α-cristobalite SiO2 (101) with silanol number α_OH = 4.9 nm⁻² (single silanols), surface O atom (bonded to H and Si, and to Hf of the adsorbate; 0.1 Å above the adsorbate-free surface's top heavy atom) beside the adsorbed product of the step B-O-H* + HfCl4 → B-O-HfCl3* + HCl (earlier: BCl3 binds at O-H and loses Cl as HCl, then H2O replaces the grafted group's Cl with OH, releasing HCl (twice)), coverage 0.61 per nm²
functional: r²SCAN+rVV10
remark: the product may have lower forms
d(O–H): 0.97 Å
d(O–Si): 1.66 Å
surface–adsorbate O–Hf bond length: 2.35 Å